Calculated properties

Compound & Symmetry & System & Functional & Adsorption energy of F by HSE06+D4 [eV] \\
\hline
Y$_3$AlO$_6$ (yttrium aluminum oxide) & Cmc2$_1$, orthorhombic & (110) surface & the study of adsorption in HSE06+D4 (starting from r2SCAN's structures) & 0.606 \\